Relaxed structures from a DFT study of WCl5 adsorbed on bare GaN(10-10)

They can include metastable forms and reference structures, such as a clean host or a free molecule. Learned potentials proposed many of the starting structures, and made any amorphous part.

A slab (Cl5Ga48N48W, net moment 1 μB), relaxed in r2SCAN+rVV10 with the first 48 atoms held:
102
Lattice="10.8451 0 0 -4.9375 9.0948 0 0 0 30" pbc="T T F"
N 8.517 0.959 5
N 0.464 2.475 5
N 3.256 3.991 5
N 6.048 5.507 5
N -2.005 7.022 5
N 0.787 8.538 5
Ga 1.319 0.9 5.248
Ga 4.111 2.416 5.248
Ga 6.903 3.932 5.249
Ga -1.15 5.448 5.248
Ga 1.642 6.963 5.248
Ga 4.434 8.479 5.248
Ga 6.825 0.746 5.797
Ga -1.228 2.262 5.797
Ga 1.564 3.777 5.797
Ga 4.356 5.293 5.797
Ga -3.697 6.809 5.797
Ga -0.904 8.325 5.797
N 3.105 0.939 5.881
N 5.897 2.455 5.882
N -2.155 3.97 5.882
N 0.637 5.486 5.881
N 3.429 7.002 5.881
N -4.624 8.518 5.881
N 7.118 0.207 7.729
N -0.935 1.723 7.729
N 1.857 3.238 7.729
N 4.649 4.754 7.729
N -3.404 6.27 7.729
N -0.612 7.786 7.729
Ga -0.011 0.02 7.779
Ga 2.781 1.536 7.779
Ga 5.574 3.052 7.779
Ga -2.48 4.567 7.779
Ga 0.313 6.083 7.779
Ga 3.105 7.599 7.779
N 1.699 0.199 8.649
Ga 8.215 1.515 8.622
N 4.491 1.715 8.649
Ga 0.163 3.03 8.622
N 7.283 3.232 8.65
Ga 2.955 4.546 8.622
N -0.769 4.747 8.649
Ga 5.747 6.062 8.622
N 2.023 6.262 8.649
Ga -2.306 7.577 8.622
N 4.815 7.778 8.649
Ga 0.486 9.093 8.622
Ga 1.411 0.774 10.503
N 8.51 0.951 10.463
Ga 4.196 2.278 10.523
N 0.457 2.479 10.488
Ga 6.951 3.799 10.47
N 3.257 3.99 10.489
Ga -1.059 5.326 10.473
N 6.053 5.516 10.476
Ga 1.704 6.819 10.517
N -2.002 7.024 10.478
Ga 4.5 8.331 10.503
N 0.779 8.54 10.482
N 8.68 3.954 11.324
Ga -3.728 6.889 11.35
Ga 6.824 0.769 11.366
N 3.106 0.974 11.412
Ga 9.604 2.228 11.383
Ga 1.544 3.798 11.373
Ga 4.352 5.328 11.367
N 0.592 5.497 11.444
N 3.402 7.014 11.387
Ga -0.926 8.352 11.389
N -4.644 8.573 11.362
N 5.923 2.502 11.452
Ga -2.46 4.67 13.021
N 7.125 0.202 13.199
N 9.89 1.682 13.241
N 4.697 4.721 13.242
N -3.404 6.296 13.183
Ga 5.574 3.015 13.341
N 1.864 3.21 13.262
Ga 3.116 7.559 13.31
N -0.603 7.768 13.269
Ga -4.899 9.063 13.3
Ga 2.815 1.485 13.352
Ga 0.315 6.076 13.36
Ga 5.383 0.118 13.931
Ga 2.904 4.671 13.887
Ga 0.127 3.045 14.002
Ga 5.692 6.193 14.042
N 4.806 7.791 14.049
N 1.71 0.195 14.122
N -0.89 4.7 14.132
N 2.018 6.233 14.115
Ga -2.355 7.672 14.102
Ga 8.282 1.324 14.23
N 4.533 1.714 14.158
N 7.525 3.292 14.39
W -2.3 4.235 15.638
Cl 6.256 5.332 16.069
Cl 7.854 0.646 16.248
Cl -0.297 2.87 16.244
Cl -1.774 6.662 16.186
Cl 8.247 3.95 17.909
